When KAsF6 (space group R-3) is calculated with AFQMC on cohesion (against r2SCAN), the change in cohesive energy on going from DFT to auxiliary-field QMC is -0.02 eV per atom.

We ran r²SCAN on MgZrNi<sub>2</sub>Sb<sub>2</sub> (space group I-42d) and found that its net spin moment is 0.00 Bohr magnetons per atom.

We ran r²SCAN on U<sub>2</sub>BN (space group P2<sub>1</sub>/m) and found that its ΔH<sub>f</sub> is -0.77 eV per atom.

We ran r2SCAN+U on iron antimonate (space group Cm) and found that its noncollinear (NCL) energy gain ΔE vs. the lowest collinear (CL) state is 0.0 meV per magnetic atom, its noncollinear stabilization energy with the crystal structure held fixed is 0.0 meV per magnetic atom, its stabilisation energy of non-coplanar magnetic order with respect to the lowest-energy planar or collinear order is 0.0 meV per magnetic atom, its energy gain of the lowest magnetic state found (collinear or noncollinear) over the trial's own order is 0.0 meV per magnetic atom, its net magnetic moment per magnetic atom with unconstrained spin directions is 1.67 μ_B and its net magnetization after relaxing the spin orientations is 0.29 T.